Simulation summary

According to DFT (r2SCAN), Ir₂Au₄Be₂Al in I4/mmm has a bulk modulus of 186 GPa.
At the DFT (r2SCAN) level, Zr3Co39Ga38 in P4/m shows a bulk modulus of 174 GPa.